| Compound | Space group | Theory | Result |
|---|---|---|---|
| Sn₂UPbS₆ | R3 | r2SCAN+rVV10 shifted to the HSE06 gap | computed onset above band gap 0.27 eV; onset of direct absorption at 10 per μm 1.86 eV; direct absorption at 589 nm 48 per μm; efficiency of an ideal solar cell 0.5 μm thick by direct absorption 24.8 % |
| HfTi3Pd2 | P4mm | r²SCAN | colour CIELAB (L*) 82; colour CIELAB (a*) 3; colour CIELAB (b*) 1; colour CIELAB (C*) 3 |
| TcAgH₂Cl₈ | P1̄ | r2SCAN+rVV10 | hole mass (at 11° from the normal to the ab plane) 2.2 m_e; hole mass (at 14° from a) 5.6 m_e; hole mass (at 8° from the normal to the ac plane) 9.1 m_e |
| Ti₁₀Sb₆P | P3̄1m | r²SCAN | plasma frequency 1.98 eV; rms Fermi velocity 2.12 ×10⁵ m/s; resistivity times mean free path 28.9 ×10⁻¹⁶ Ω m²; lowest plasma frequency 1.96 eV; highest plasma frequency 2.02 eV; resistivity times mean free path along best axis 27.5 ×10⁻¹⁶ Ω m² |
| Al₉Pt₂Sr | I4₁/amd | r²SCAN | volume 17.3 Å³ per atom |
| NbFeRhIr | I-4m2 | r²SCAN | largest spin moment within a sphere 3.06 μB |
| NpPdSr₂O₆ | C2/m | r²SCAN | electron mass (along b) 0.96 m_e; electron mass (along c) 1.0 m_e |
| Ga₂PdIrSr | I4̄m2 | r²SCAN | resistivity times mean free path along worst axis 19.2 ×10⁻¹⁶ Ω m² |
| KFePd3O8 | Cm | r²SCAN | computed band gap 0.66 eV |
| CuPtNi₃ | C2/m | r²SCAN | resistivity times mean free path along worst axis 12.7 ×10⁻¹⁶ Ω m²; spin polarisation of current 44 % |
| Rh₄Ni₃ | Immm | r²SCAN | volume 12.7 Å³ per atom |
| C₂H₈Cl₂N₄O₂Zn | P1̄ | r2SCAN+rVV10 | energy of formation -0.73 eV per atom |
| ZnLaB₅O₁₀ | P2₁/c | r²SCAN | shear modulus 74.0 GPa; Young's modulus 192 GPa; Poisson ratio 0.30; density 4.36 g/cm³; hydrostatic bulk modulus 158 GPa; universal anisotropy index 0.57 |
| CuKCs₂Cl₆ | Fm3̄m | r2SCAN+rVV10 | field gradient Vzz (Cs) 0.00 ×10²¹ V/m²; field gradient Vzz (K) 0.077 ×10²¹ V/m²; field gradient's asymmetry (K) 0.00; quadrupole coupling size (K) 0.113 MHz; highest NQR line (K) 0.056 MHz; field gradient Vzz (Cu) 0.00 ×10²¹ V/m² |
| MnRaS₂ | Cmcm | r²SCAN | mean field temperature 577 K; Curie Weiss temperature -592 K; magnon bandwidth 63 meV; fastest magnon speed 27 km/s; slowest magnon speed 2.2 km/s |
| Ag₃Ca₄F₁₂ | Im3̄ | r²SCAN | energy of formation -3.06 eV per atom |
| W₂AgYO₈ | P1̄ | r²SCAN | mean electron mass 1.90 electron masses |
| AuGeTe₂ | Pmm2 | r2SCAN+rVV10 | shear modulus 31.1 GPa; Young's modulus 80.9 GPa; Poisson ratio 0.30; density 8.89 g/cm³; hydrostatic bulk modulus 67.1 GPa; universal anisotropy index 2.2 |
| Ba2Pt3AuSb4 | P-4m2 | r2SCAN+rVV10 | states at the Fermi level 0.49 per eV per atom |
| PuYTlCl₆ | P3̄1c | r2SCAN+U | computed least direct gap 0.78 eV; computed band gap with spin-orbit coupling 0.27 eV |
| TlCuAlF6 | C2 | r2SCAN shifted to the HSE06 gap | refractive index at 589 nm (at 18° from c) 1.49; refractive index at 589 nm (along b) 1.50; refractive index at 589 nm (at 18° from a) 1.52 |
| Ce₃K₄S₈ | R3̄m | r2SCAN+rVV10 | volume 30.8 Å³ per atom |
| Cs2HgBr | Cmcm | r2SCAN+rVV10 | unscreened plasma energy of free electrons 2.26 eV; least unscreened plasma energy over polarisations 0.41 eV; lowest plasmon 1.97 eV; width of clear window above plasmon 1.07 eV; sunlight absorbed by an opaque piece 73 %; daylight through a 10 nm film 83 % |
| Tl7SbSe6 | R3 | r2SCAN+rVV10 | mean Bader basin volume (Tl) 30.4 Å³; mean Bader basin volume (Sb) 24.3 Å³; mean Bader basin volume (Se) 32.9 Å³ |